Al4IrCo2 (#166)
functional: WC
remark: doubtful: it includes the strain energy of another functional's geometry
energy of formation: -0.58 eV/atom

Pd2ZrMg (#65), +4.5% biaxial strain in the (100) plane
functional: DFT (r2SCAN)
remark: doubtful
lattice constant b: 14.28 Å
lattice constant c: 3.162 Å
density: 7.611 g/cm³
shortest distance from Zr to its first shell of neighbours: 2.857 Å
longest distance from Zr to its first shell of neighbours: 3.590 Å